First-principles data

Calculations on a C atom (in C5H9O2; bonded to H and 2 C) of reacted acetylacetone (enol) (turned into C5H9O2 (with H from the slab, on Si)) on Si(100)-(2×1):H with H–Si–Si–H dimers (coverage 0.85 per nm²) with HSE06 ΔSCF on r²SCAN+rVV10 geometries (remark: not checked against measurements; other products may be lower) yield a C 1s BE shift (ref. C bound to H and 2 C in Hacac vapor) of -1.80 eV. With rev-vdW-DF2, we obtain for CH3Cl adsorbed on Mo(110) a zero-point energy change on adsorption (ΔZPE) of 0.01 eV, a q_ads (Bader) of -0.13 e, a change in work function due to adsorption of one adsorbate per 1.12 nm² of -0.75 eV and an upper end of the adsorbate's harmonic vibrational spectrum of 3105 1/cm. Calculations on gaseous SnEt2 (name: diethyltin) with CCSD(T)//ωB97X-D3(BJ) (remark: not checked against measurements) yield a vertical ionisation energy (VIE) of 7.82 eV, an adiabatic ionisation potential (AIP) of 7.48 eV, a vertical electron affinity (VEA) of 0.75 eV, an adiabatic electron affinity of 0.86 eV and a vertical detachment energy of the anion of 0.89 eV. With RPBE on rescaled rev-vdW-DF2 geometries, we obtain for Sn substituting for one Si atom at a depth of 0.4 Å in Si-terminated NbSi2(10-12) (remark: the same calculation in rev-vdW-DF2 missed its lab check on pure metals) a formation energy of substitutional Sn on the Si site (relative to bulk solid α-Sn and Si) of -0.13 eV and an energy change on moving the impurity to this site from an equivalent site 4.1 Å below the surface of -1.75 eV. With PBEsol ΔSCF on r²SCAN+rVV10 geometries, we obtain for a surface Ga atom (bonded to H and 3 O; 0.9 Å below the adsorbate-free surface's top heavy atom) beside reacted trisilylamine (split into H8NSi3 (on O) and H (on Ga)) on amorphous InGaZnO4 with 6.9 OH groups/nm² (coverage 0.86 per nm²) (remark: its lab check passed, but had no case like this; one small patch, and a learned potential made the glass; the surface is metastable, as it has a lower form; its calibration, in a metal, may not carry over; other products may be lower) a Ga 2p3/2 BE (vs. E_vac of the adsorbate-free surface, one-point calibration to experiment) of 1121.75 eV. Calculations on aqueous [Ti(C6H7O7)(OH)(H2O)3]²⁺ (distorted octahedral, singlet, ligand bound by 1 alcohol O and 1 carboxyl O, protonated at carboxyl O ×3; ligand, in any protonation state: citrate) with ωB97M-V/SMD//B3LYP-D4 with no outer waters yield an ε_HOMO of -10.952 eV, an ε_LUMO (orbital may be diffuse) of -0.661 eV, an implicit-solvent free energy of solvation of -895.0 kJ/mol and a μ (center-of-mass origin) of 20.80 D. Calculations on MoO2Cl2 on the TiN(111) surface with a full monolayer of O substituting for the next N layer (coverage 1.08 per nm², intact) with r²SCAN+rVV10 (remark: an idealized termination; a bond of the surface opens) yield a distortion energy of the surface on adsorption of 1.61 eV, an E_def(adsorbate) of 0.95 eV, an interaction term of the adsorption energy, with adsorbate and surface in their deformed geometries of -3.77 eV, a nonlocal dispersion contribution to the adsorption energy of -0.22 eV, a ΔE_ZPE on adsorption of 0.00 eV and a highest normal-mode wavenumber of the adsorbate in the harmonic approximation of 1033 1/cm. With RPBE//rev-vdW-DF2, we obtain for NO adsorbed on Al-terminated γ-TiAl(110) (remark: the same calculation in rev-vdW-DF2 missed its lab check) an adsorbate binding energy (negative = attractive) of -2.85 eV and a formation energy taking NH3(g), H2O(g) and H2(g) as reference states of 1.25 eV. Calculations on the reaction ZrCl* + 3 F* → Zr vacancy + ZrF3Cl(g) at a top Zr atom (originally bonded to 6 F) on β-ZrF4 (-111) surface (1.80 nm² cell) with HSE06-D3(BJ)//r²SCAN+rVV10 (remark: not checked against measurements) yield a ΔE_des of the etch product of 2.37 eV. Calculations on O interstitial in amorphous In-Zn-O (In:Zn = 1:1) (at a site where it rests at charge 0 as a peroxide ion, with O bonded to Zn at 1.96 Å, In at 2.13 Å, and O bonded to Zn at 1.92 Å, In at 2.35 Å, Fermi level at the conduction band minimum, against ½O2) with HISS (remark: a learned potential made the glass; not checked against measurements, and a related check on crystals missed; a single hole may be bound too weakly; one site in one model; a lower form of another sort isn't counted) yield an E_f (q = -1) of -0.04 eV. With PBEsol, we obtain for Sc/F co-substituted rutile TiO2 (1 Ti-site Sc and 1 O-site F per 8 f.u.) (lowest arrangement found, stress-free, space group Imm2, the ideal rutile cell's axes a ≤ b) (remark: not checked against measurements; undoped rutile TiO2 comes out much too soft; includes local shifts around the defects) an avg. Ti polar shift ∥ a of 0.031 Å, a site-averaged Ti polar displacement δ_b of 0.031 Å, a site-averaged Ti polar displacement δ_c of 0.000 Å and a point-charge polarization with formal ionic charges of 6.3 μC cm⁻². With r²SCAN+rVV10, we obtain for the reaction H2O(g) → OH* + H* (dissociative adsorption; OH goes to the Si atom and H to the C atom) at an atom of a step's edge and the lower terrace's nearest (bare C and bare Si) on otherwise H-covered 4H-SiC(0001) with bilayer steps (2.62 nm² cell) a formed O-Si bond length in the final state (FS) of 1.66 Å and a formed H-C bond length in the final state (FS) of 1.10 Å. Calculations on gaseous MgCpH (name: (cyclopentadienyl)hydridomagnesium) with ωB97X-D3(BJ) yield a centre-to-ligand Mg–C distance of 2.315 Å, a centre-to-ligand Mg–H distance of 1.696 Å and a Cp(centroid)–Mg–H angle of 180 deg. With transition-state theory on rev-vdW-DF2//r²SCAN+rVV10, we obtain for the reaction [C4H9S]* + Ru(EtCp)2 → EtCp* + [C4H9S]Ru(EtCp) (Ru(EtCp)2 = bis(ethylcyclopentadienyl)ruthenium) at a full inhibitor layer of butanethiol (bound by BuSH → C4H9S* + ½ H2; 6.1 per nm²), less one molecule per cell, on bare Cu(111) (1.48 nm² cell, gas at 10 Pa) (remark: not checked against measurements; a higher saddle may lie on the way; an inhibitor lifts off the surface, over an unknown barrier; an unconfirmed saddle; includes a rearrangement of the surface; the top may be a constrained point on the way into the layer; with estimated vibrations) a log10 of the site-normalised net rate (s⁻¹) at 150 °C, parallel reactions not considered of -27.4, a log10 of the site-normalised net rate (s⁻¹) at 250 °C, parallel reactions not considered of -21.7 and a log10 of the site-normalised net rate (s⁻¹) at 350 °C, parallel reactions not considered of -18.1. Calculations on Co/Si-terminated CoSi2(110) with adsorbed CH2C with rev-vdW-DF2 (remark: this method missed its lab check) yield a formation energy ΔE_f with respect to gaseous CH4 and H2 of 2.45 eV. With RPBE, we obtain for P substituting for Al at the Σ5 (310)[001] symmetric tilt grain boundary in θ-CuAl2 (one solute atom per 0.91 nm²) (remark: not checked against measurements) an E_seg at the most stable segregation site, relative to a substitutional site in bulk CuAl2 (negative if bound) of -0.50 eV. With a collision-limit estimate on ωB97M-V//PBE0-D3(BJ), we obtain for the gas-phase reaction Sr(C5Me5)2 → Sr(C5Me5) + C5Me5 (remark: not checked against measurements) a log₁₀ of the upper-bound high-pressure-limit rate coefficient in s⁻¹ at 200 °C of -16.9, a log₁₀ of the upper-bound high-pressure-limit rate coefficient in s⁻¹ at 300 °C of -10.4 and a log₁₀ of the upper-bound high-pressure-limit rate coefficient in s⁻¹ at 400 °C of -5.8. Calculations on the reaction Si2H6(g) + Cl* → SiH3* + SiH3Cl(g) (exchange with a surface group; the two bonds swap partners) at a surface Ge atom next to Ge on chlorine-terminated Si(001)-2×1 surface (2.36 nm² cell) with transition-state theory on HSE06-D3(BJ)//r²SCAN+rVV10 (remark: not checked against measurements) yield a log10 r (r in s⁻¹ per free site), from the gas phase at 1 Torr and 400 °C of -12.3, a log10 r (r in s⁻¹ per free site), from the gas phase at 1 Torr and 600 °C of -9.0, a log10 r (r in s⁻¹ per free site), from the gas phase at 1 Torr and 800 °C of -7.0, a log10 r (r in s⁻¹ per free site), from the gas phase at 1 Torr and 1000 °C of -5.5, a common logarithm of the rate constant in s⁻¹ for the adsorbed reactant to cross the barrier at 400 °C of -4.5 and a common logarithm of the rate constant in s⁻¹ for the adsorbed reactant to cross the barrier at 600 °C of -1.0. Calculations on the reaction SiMe3(NMe2) → C5H14NSi* + H* (by C-H scission; SiMe3(NMe2) = (dimethylamino)trimethylsilane) on Ru(0001), with a full layer of H in fcc hollows (1.01 nm² cell) with r²SCAN+rVV10 (remark: not checked against measurements) yield a ΔE_rxn (separated reactants → adsorbed products) of 0.39 eV. With ωB97M-V/SMD//B3LYP-D4, we obtain for the first transition state in the aqueous cleavage of the Si-Ge bond of SiH2(OH)-Ge(SiH3)3 (a cluster model of SiGe) by water (3 further explicit waters, in pure water, associative path; at this point: Si-O forms) (remark: the vibrations don't confirm a saddle) a Si-Ge Wiberg bond order (bond to the leaving group) of 0.79, an intrinsic atomic orbital partial charge on the central silicon atom of 1.02 e, a charge of the departing Ge atom in the intrinsic atomic orbital basis of -0.39 e and a bond order (Wiberg) of the nascent Si–O bond of 0.26. Calculations on the aqueous cleavage of the Si-O bond of Si(OSiH3)2(OH)-OSiH3 (a cluster model of SiO2) by HF (3 further explicit waters, etchant at 1 mol/L, associative path) with ωB97M-V/SMD//B3LYP-D4 (remark: this method missed its lab check; in ωB97M-V/SMD it lies below a neighboring minimum, so is no barrier from that side) yield a ΔG(separated reactants → TS2) at 25 °C (H transfer) of 46.0 kJ/mol and a G(TS3, Si-O breaking) − ΣG(isolated reactants) at 25 °C of 41.7 kJ/mol. Calculations on aluminum (Al) (space group Fm-3m) (under a constant hydrostatic pressure of 4 GPa, in tension along [100], other stresses relaxed, stress and strain counted from the hydrostatic state) with PBEsol yield a true stress σ at a tensile strain of 15% of 11.2 GPa and a true stress σ at a tensile strain of 17.5% of 12.4 GPa. With scalar-relativistic CCSD(T), we obtain for a pair of neutral Si and Ru atoms in vacuum (lowest electronic state found, head-on collision, by centre-of-mass energy) (remark: not checked against measurements) a classical turning point at 1 eV of 1.616 Å, a classical turning point at 3 eV of 1.556 Å, a classical turning point at 10 eV of 1.419 Å, a classical turning point at 30 eV of 1.230 Å, a classical turning point at 100 eV of 0.995 Å and a classical turning point at 300 eV of 0.762 Å. Calculations on atomic Cl adsorbed on hydroxylated bixbyite In2O3(111), with 3.4 bridging OH per nm² (coverage 0.56 per nm²) with rev-vdW-DF2//r²SCAN+rVV10 (remark: not checked against measurements; a self-trapped state could be lower; the gap nearly closes, so it's sensitive to the cell and method) yield an electronic adsorption energy ΔE_ads, exothermic negative of -1.54 eV and an adsorption energy with respect to 1/2 Cl2(g) of -0.13 eV.